Calculated properties

With B2GP-PLYP-D3(BJ)//ωB97X-D3(BJ), we obtain for the gas-phase dissociation HfCl3(OAc) → HfCl2(OAc) + Cl (remark: not checked against measurements) a BDE(0 K) of 5.26 eV.

With r2SCAN on HSE06 geometries, we obtain for a defect pair of a Zn substitutional and a Sn substitutional (ZnSi–SnSi) in diamond cubic Si in Fd-3m (charge -1, spin 1/2, about C3v symmetry, nucleus: Sn with 3 Si at 2.53 to 2.54 Å and 1 Zn at 2.66 Å, part of the defect and with the most spin) a net unpaired spin inside the atomic Voronoi polyhedron of 0.283 electrons.

With RPBE//rev-vdW-DF2, we obtain for the reaction Rh(acac)(cod)* → Rh(cyclo[CH2CH2CHCHCH2CHCHCH])(acac)* + H* on Rh(111) precovered with 10.2 Si per nm² (1.57 nm² cell, acac: acetylacetonate, cod: 1,5-cyclooctadiene) (remark: the barrier may be far too high, as the path may not begin at the reactant's lowest pose; the surface itself rearranges; only an estimate, as no saddle converged; it binds differently on the clean surface) a change in transition-state energy from the clean surface, with both energies relative to the gas of -1.41 eV.

Calculations on a Zn atom (neighbours O at 1.92, 1.95 and 1.99 Å; H at 1.73 Å; nearest metal Zn at 2.98 Å; 1.73 Å from the defect) at an O vacancy holding one H (charge -1; as H on metal; the missing O was bonded to 1 In, 2 Ga and 1 Zn; nearest metals Zn at 1.8 Å, In at 2.2 Å, Ga at 2.4 Å, Ga at 3.1 Å and Zn at 3.4 Å) in amorphous oxide with a metal composition of In:Ga:Zn = 1:2:1 with HSE06 on r2SCAN geometries (remark: such values missed their lab check; a learned potential made the glass; it may ionize in a larger cell; metals trap two of the electrons, and in HSE06 such forms are almost never as stable as charge +1) yield a ⁶⁷Zn NMR quadrupolar coupling parameter C_Q of -18.7 MHz and an electric field gradient asymmetry parameter of 0.53.

With ωB97M-V//ωB97X-D3(BJ), we obtain for the gas-phase dissociative ionization e⁻ + SnMeBr → SnMe + Br⁺ + 2 e⁻ (remark: not checked against measurements) a 0 K thermochemical threshold energy of 15.07 eV.

Calculations on CF4 adsorbed on W(110) with r2SCAN+rVV10//rev-vdW-DF2 (remark: the same calculation in rev-vdW-DF2 missed its lab check) yield an adsorption energy, with more negative values meaning stronger binding of -0.21 eV and a ΔE_form with HF, CH4 and H2 gases as the energy reference of 2.32 eV.

With r²SCAN, we obtain for a Zn atom (bonded to 4 O; 2.73 Å from the defect) at interstitial H (charge +1; as a hydroxyl; nearest metals Zn at 2.5 Å, Zn at 2.5 Å, In at 2.6 Å, Zn at 2.7 Å and In at 2.7 Å) in amorphous oxide with a metal composition of In:Ga:Zn = 1:1:4 (remark: such values missed their lab check; a learned potential made the glass; includes a lasting rearrangement of the glass) a ⁶⁷Zn NMR quadrupolar coupling parameter C_Q of -8.2 MHz and an electric field gradient asymmetry parameter of 0.60.

With transition-state theory on optB88-vdW//r2SCAN+rVV10, we obtain for the reaction MoCl5 → MoCl4* + Cl* at a full inhibitor layer of acetic acid (bound by AcOH + OH* → C2H3O2* + H2O; 3.8 per nm²), less one molecule per cell, on disordered RuO2 adlayer on Ru(0001) with surface OH coverage of 3.8 per nm² (model of native RuOx on Ru) (1.57 nm² cell, gas at 10 Pa) (remark: not checked against measurements; its electronic state is in doubt; one patch of a glass that a learned potential made; the reference layer relaxed to a lower form; with estimated vibrations) a lg(k/s⁻¹) for the reaction starting from the adsorbed state, 400 °C of 10.5.

Calculations on gaseous Nb(OEt)3⁻ (anion of: triethoxoniobium) with ωB97M-V//ωB97X-D3(BJ) (remark: the ion is at best metastable) yield a multiplicity of the most stable spin state of 2.

Calculations on an O atom (bonded to 2 Ga and 1 Zn; 2.86 Å from the defect) at interstitial H (charge -1; as a hydroxyl; nearest metals Ga at 2.3 Å, Zn at 2.5 Å, Ga at 2.8 Å, Zn at 2.8 Å and Ga at 2.9 Å) in amorphous oxide with a metal composition of In:Ga:Zn = 1:3:2 with r²SCAN (remark: such values missed their lab check; a learned potential made the glass; metals trap two of the electrons, and in HSE06 such forms are almost never as stable as charge +1) yield a ¹⁷O NMR quadrupolar coupling parameter C_Q of 4.98 MHz and an electric field gradient asymmetry parameter of 0.70.

Calculations on an Al atom (bonded to 2 C and Cl, and to O of the surface) of intact adsorbed AlMe2Cl on hydroxyl-terminated MgO(111) with 13.1 bridging OH groups per square nanometer (coverage 1.09 per nm²) with r2SCAN on r2SCAN+rVV10 geometries yield a ground-state QTAIM charge of Al of 2.35 e, a Bader charge of Al with the core hole (hole charge included) of 2.48 e and a core-hole-induced increase in the adsorbate's Bader electron count (overestimates CT) of 0.17.

With r2SCAN+rVV10, we obtain for Hf(NMe2)4 adsorbed on hydroxylated wurtzite ZnO(10-10), with 3.0 terminal OH, 3.0 bridging OH and 3.0 H2O per nm² (coverage 0.75 per nm², intact) (remark: at best metastable, as a reacted form is lower in r2SCAN+rVV10) an adsorption-induced deformation energy of the surface of 1.17 eV, an adsorbate distortion energy of 0.83 eV, an interaction energy between the deformed adsorbate and the deformed surface of -3.61 eV and a ΔEc,nl on adsorption (nonlocal dispersion term) of -0.84 eV.

With transition-state theory on r2SCAN+rVV10, we obtain for the reaction Si-C + H2O → Si-OH + H-C of one molecule with one Si-C bond in amorphous Si28B24N54C8H10 cell representing SiBCN with 8 at.% H (at one 1.93 Å bond picked for a low transition state, with the attacked Si bonded to 3 N and 1 C, and the leaving C to 2 B and 2 Si at angles of 95°, 112° and 129° to the bond) (remark: not checked against measurements; the glass is a bond-switching model; other bonds change too; a higher saddle may lie on the way; no tunnelling or back reaction) a log10(A/s⁻¹) at 25 °C (ZPE term included in A) of 12.3, a log10(A/s⁻¹) at 400 °C (ZPE term included in A) of 12.4 and a log10(A/s⁻¹) at 900 °C (ZPE term included in A) of 12.5.

With r²SCAN, we obtain for Mo in Im-3m (in tension along [111], other stresses relaxed) (remark: past the first instability in r2SCAN) an ε_trans along [1-10] at ε_axial = +22.5% of -5.9 %, an ε_trans along [1-10] at ε_axial = +25% of -6.6 % and an ε_trans along [1-10] at ε_axial = +27.5% of -7.2 %.

Calculations on gaseous Ti(C5Me5)H3 with PBE0-D3(BJ) yield a shortest Ti–C bond distance between the central atom and a ligand of 2.314 angstrom, a longest Ti–C distance from central atom to ligand of 2.325 angstrom, a Ti-L bond length (L bound through H) of 1.717 angstrom, an IAO atomic charge at the Ti centre of 1.12 e and a q(Ti) of the central atom from Bader analysis of 1.82 e.

With RPBE ΔSCF on r2SCAN+rVV10 geometries, we obtain for a surface Ti atom (bonded to H and 3 O, and to 2 Cl and Mo of the adsorbate; 0.8 Å above the adsorbate-free surface's top heavy atom) beside intact adsorbed MoCl5 on (111) surface of TiN with a full oxygen overlayer where the next nitrogen layer would lie and hydrogen on every third oxygen atom (coverage 1.08 per nm²) (remark: its lab check passed, but had no case like this; an idealized termination; may be in another magnetic state; a bond of the surface opens; may include a change of magnetic state) a Ti 2p3/2 relative binding energy (substrate line set to zero) of 0.15 eV.

With optB88-vdW//rev-vdW-DF2, we obtain for SiH adsorbed on Ir(211) (1.09 nm² cell) (remark: at best metastable in rev-vdW-DF2) a mean formation energy per adsorbate at 14.6 per nm², against SiH4(g) and H2(g) of -1.14 eV.

With rev-vdW-DF2//r2SCAN+rVV10, we obtain for the reaction Ge2H6(g) → GeH3* + GeH3* (dissociative adsorption) at the two atoms of one dimer (bare Si and bare Si) on otherwise hydrogen-terminated silicon (001)-(2×1) with one gallium atom just below the adsorption site (2.36 nm² cell) (remark: r2SCAN+rVV10 missed its lab check on barriers) an energy barrier measured from the adsorbed state of 0.42 eV, a ΔETS with reactants at infinite separation as reference of 0.01 eV and an energetic span δE, max(Ej − Ei) with state j after state i of 0.42 eV.

Calculations on GaAs (space group F-43m) doped with 6.9×10²⁰ cm⁻³ Ge occupying 3.12% of the As sublattice (periodic array of neutral dopants, at the undoped r2SCAN lattice, no spin-orbit coupling) with r²SCAN (remark: not checked against measurements) yield a penetration of the Fermi level into the valence band of the impurity-free host with as many holes in a uniform negative background of 0.224 eV.

Calculations on the reaction Si-H* + BuSH → Si-SBu* + H2 (BuSH = butanethiol) on 4H-SiC(0001) slab with every top-layer silicon atom terminated by one hydrogen atom (0.98 nm² cell) with ωB97M-V//r2SCAN+rVV10 (remark: not checked against measurements; on the hexagonally stacked one of this polytype's two terraces) yield a reaction energy before product desorption, relative to the separated reactants of -0.59 eV, an energy of the separated products relative to the separated reactants of -0.53 eV and a by-product desorption energy of 0.06 eV.

With HSE06 (relaxed in HSE06), we obtain for a V_O+2H complex in a-InGaZnO (In:Ga:Zn = 4:1:1) (mean over sites) (remark: a learned potential made the glass; not checked against measurements) an energy of reaction per H for incorporation of H from H2 gas into the vacancy, q = +2 before and 0 after filling, EF at CBM (negative = exothermic) of 0.59 eV.

With RPBE//r2SCAN+rVV10, we obtain for the reaction Hf(hfac)2* + F* + Hhfac(g) → Hf(hfac)3* + HF(g) at the added Hf atom (originally bonded to 6 F) on HfF4(100) with one added HfF4 unit (1.52 nm² cell) (remark: not checked against measurements; a state may be metastable; crowded by its periodic images) a ΔE_rxn for the ligand-uptake step of 2.26 eV.

Calculations on an O atom (neighbours Ga at 1.83 Å (which has 4 O), Ga at 1.88 Å (4 O), Ga at 1.92 Å (5 O); 2.4 Å from the defect) at an O vacancy (charge 0; the missing O was bonded to 2 In and 2 Ga; nearest metals In at 1.9 Å, Ga at 2.2 Å, In at 2.3 Å, Ga at 2.4 Å and In at 2.9 Å) in amorphous oxide with a metal composition of In:Ga:Zn = 3:2:1 with HSE06 ΔSCF on r2SCAN geometries (remark: not checked against measurements; a learned potential made the glass) yield an oxygen 1s core-level binding energy minus its mean value in the film without defects of 0.83 eV.

With HSE06-D3(BJ)//r2SCAN+rVV10, we obtain for the etch step *Zn + *OH + HCl(g) → *Zn-Cl + H2O(g) (HCl turning OH into H2O, with its Cl going to Zn) on amorphous InGaZnO4 slab with an areal density of 6.9 OH per nm² (1.16 nm² cell) (remark: not checked against measurements; one patch of a glass that a learned potential made; the surface is metastable, as it has a lower form) an overall reaction energy at the most favorable site found, separated reactants to separated products of -0.92 eV.

With HSE06 (partly with r2SCAN force constants) + T-matrix and Boltzmann transport, we obtain for a Cl-on-P substitution (ClP) in zinc-blende BP (charge +2, no free-carrier scattering, 1e20 defects/cm³) (remark: the same calculation in r2SCAN missed its lab check on dopants that give free carriers; from a small supercell, whose images affect the defect strongly) a lattice thermal conductivity reduction at 300 K of 65 % and an additional thermal resistivity at 300 K of 3.5 m K/kW.

With HSE06 on r2SCAN geometries, we obtain for a Ga atom (bonded to 5 O; 3.89 Å from the defect) at interstitial H (charge -1; as a hydroxyl; nearest metals Ga at 2.4 Å, Ga at 2.4 Å, Ga at 2.8 Å, Ga at 3.0 Å and Ga at 3.3 Å) in amorphous Ga2O3 (remark: such values missed their lab check; a learned potential made the glass; metals trap two of the electrons, and in HSE06 such forms are almost never as stable as charge +1; includes a lasting rearrangement of the glass) a ⁷¹Ga QCC (C_Q) of -7.3 MHz.

Calculations on the gas-phase reaction SiH3Cl + NH3 → SiH2Cl(NH2) + H2 with transition-state theory on r2SCAN-D4//PBE0-D3(BJ) (remark: not checked against measurements; the barrier from the reactants' complex may be much higher) yield a log10 of the pseudo-first-order rate constant in s⁻¹ at 100 Pa of co-reactant and 200 °C of -10.6, a log10 of the pseudo-first-order rate constant in s⁻¹ at 100 Pa of co-reactant and 300 °C of -8.2 and a log10 of the pseudo-first-order rate constant in s⁻¹ at 100 Pa of co-reactant and 400 °C of -6.5.

Calculations on shear displacement of 1/6[11-2] across the (111) slip plane in Cu in Fm-3m with PBEsol on r2SCAN geometries (remark: not checked against measurements) yield an unstable stacking fault energy γ_usf with relaxation only normal to the slip plane of 191 mJ/m² and a generalized stacking fault energy (GSFE) at the end of the slip path, relaxed only normal to the fault plane of 45.5 mJ/m².

Calculations on a near-interface N dangling bond back-bonded to two Si and one Ga for Si3N4 on polar Al0.25Ga0.75N faces (1.1 Å into the amorphous Si3N4 from interface 1, the metal face, (0001), of Al0.25Ga0.75N against Si3N4, total charge 0, reaction: N-H + H′2 → N-H′ + HH′) with r²SCAN (remark: one path at one site in one model; an end point may not be fully relaxed; more than one step, with one saddle converged; the path dips below its start; not checked against measurements) yield an Ea (forward) of 1.62 eV.

With PBEsol ΔSCF on r2SCAN+rVV10 geometries, we obtain for a Cl atom (in Cl3HOTa; bonded to Ta; Cl-Ta 2.26 Å) of the adsorbed product of the step O-TaCl4* + H2O → O-TaCl3(OH)* + HCl (earlier: TaCl5 binds at O-H and loses Cl as HCl) on silanol-terminated SiO2 (α-cristobalite, (101) face) with 4.9 single ≡Si–OH sites per nm² (coverage 0.61 per nm²) (remark: not checked against measurements; the product may have lower forms) a Cl 2p3/2 binding energy shift relative to the average over inequivalent Cl atoms bonded to Ta in gas-phase TaCl5 of -0.50 eV.

Calculations on a Cl atom (bonded to Si; accepting an H bond from N; Cl-Si 2.21 Å) of intact adsorbed SiHCl3 on amorphous Si3N4 with 4.3 NH2 and 4.3 NH per nm² (coverage 0.86 per nm²) with PBEsol ΔSCF on r2SCAN+rVV10 geometries (remark: its lab check passed, but had no case like this; one small patch, and a learned potential made the glass; the surface is metastable, as it has a lower form) yield a Cl 2p3/2 binding energy (referenced to the vacuum level of the adsorbate-free surface, calibrated to one measured line) of 202.79 eV.

With RPBE-D3//r2SCAN+rVV10, we obtain for RuCp2 adsorbed on Ge(100)-(2×1), with one OH and one H on each dimer, and every OH on the same side of the row (coverage 0.78 per nm², intact) (remark: not checked against measurements) an Ead (negative values indicate attraction to the surface) of -0.63 eV.